DFT results

orthorhombic IrCa₂O₄ (No. 65) | DFT-PBEsol | formation energy: -2.12 eV per atom